At the HSE06 level, a Cs2AgAuTe2(11-20) slab (P-6m2) (9.5 Å film) shows an electron affinity of 1.96 eV.
According to vdW-DF2, a neutral Ga vacancy (V_Ga) (next to 1 In, 1 Se and 2 Te) in a sheet of In2Ga2Se3Te (32-atom cell) (remark: doubtful) has a vacuum work function of 5.94 eV.